DFT (r2SCAN) predicts that the recoil ejection of TiO2 from the surface of initially clean TiN(100) with 2.8/nm² of its N exchanged for O (kick along the outward normal to the entire TiO2 group with the ligands it shares with neighbours, 3 Ti–N and 8 O–Ti surface bonds, Ti 0.22 Å beneath the top atom, cell area 0.71 nm², 0 K) has a pre-recoil average Bader net charge of the titanium atoms bonded to it of 1.74 e.